trigonal ReCrPbO₆ (P312) | r2SCAN+U | absolute local spin moment on Cr including SOC 2.37 μ_B
BaAg3Ga2 (Cmcm) | r2SCAN meta-GGA | volume-normalised absorption cross-section of a small spherical particle in water over 400–700 nm 19 μm²/μm³ | volume-normalised absorption cross-section of a small spherical particle in water over 700–1350 nm 4.6 μm²/μm³
hexagonal InZr₄SiC₂ (P6̄m2) | r2SCAN meta-GGA | minimum zirconium–carbon bond distance d_min 2.29 Å | minimum zirconium–silicon bond distance d_min 2.86 Å | minimum zirconium–indium bond distance d_min 3.17 Å
orthorhombic Cu₃NiLa₃ (Imm2) | r2SCAN meta-GGA | 450 nm reflectance 51 % | 550 nm reflectance 58 % | 633 nm reflectance 61 % | 650 nm reflectance 62 %